Q: What does DFT-PBEsol give for hexagonal KInO<sub>2</sub> [P6<sub>3</sub>/mmc] (remark: doubtful)?
A: The reciprocal of the direction-averaged inverse hole effective mass is 1.679 m0.

Task: estimate the PBEsol+D3(BJ) result for Cs2AlF5 [P4/mmm].
Answer: reciprocal of the direction-averaged inverse hole effective mass 3.349 m0, Voigt–Reuss–Hill shear modulus 20.44 GPa, Hill Young's modulus E<sub>H</sub> 51.27 GPa, stiffness matrix element C11 57.74 GPa and stiffness matrix element C12 7.87 GPa